First-principles data

Calculations on the (11-20) surface of Ti2InS (R3m) (5.0 Å film) with PBEsol yield a surface energy of 1.29 J/m².

Calculations on the (010) surface of ScBiS2 (C2/c) (7.3 Å film) with HSE06 (remark: doubtful: it includes the strain energy of another functional's geometry) yield a surface energy of 0.48 J/m².